WC gives MgPtGa (P-6m2) (remark: doubtful: it includes the strain energy of another functional's geometry) an energy relative to the I4mm structure of -28.09 meV/atom.